With transition-state theory on HSE06-D3(BJ)//r²SCAN+rVV10, we obtain for the etch step (*O)3Si(OH) + HF(g) → (*O)3SiF + H2O(g) (HF replacing OH, with a neighbouring group of the surface as the proton's relay) on α-quartz SiO2(10-10) with 7.6 vicinal silanols per nm² (1.31 nm² cell) (remark: r2SCAN+rVV10 missed its lab check on barriers; a higher saddle may lie on the way) a log₁₀[r(1 Torr, 25 °C)/s⁻¹] for reaction from the gas phase (r per free site) of -16.6, a log₁₀[r(1 Torr, 250 °C)/s⁻¹] for reaction from the gas phase (r per free site) of -8.6, a log₁₀[r(1 Torr, 600 °C)/s⁻¹] for reaction from the gas phase (r per free site) of -4.3, a log10 of the rate constant in s⁻¹ for reaction from the adsorbed state at 25 °C of -16.6, a log10 of the rate constant in s⁻¹ for reaction from the adsorbed state at 250 °C of -4.2 and a log10 of the rate constant in s⁻¹ for reaction from the adsorbed state at 600 °C of 2.5. Calculations on an O atom (bonded to 2 In, 1 Ga and 1 Zn; 3.75 Å from the defect) at an O vacancy holding one H (charge +1; as H on metal; the missing O was bonded to 1 In and 3 Ga; nearest metals Ga at 2.0 Å, Ga at 2.3 Å, Ga at 2.4 Å, In at 2.5 Å and Ga at 3.7 Å) in InGaZnO4 in the amorphous phase with HSE06 on r²SCAN geometries (remark: such values missed their lab check; a learned potential made the glass; the sign means little, as η is near 1) yield a ¹⁷O quadrupole coupling C_Q (eQV_zz/h) of 2.67 MHz.